[r2SCAN] TeO3 (space group R-3c), (01-12) surface: surface energy = 1.45 J/m2
[r²SCAN+U] MnF2 (space group Pbca): bulk modulus K = 100 GPa; vs observed: MnF2 (rutile, P42/mnm): bulk modulus = 89 GPa (ultrasonic)